According to r2SCAN+SOC, the (001) BaCuSi surface (P2_13) (13.1 Å film) has a density of states within about 0.2 eV of the Fermi level of 0.581 states/eV per atom.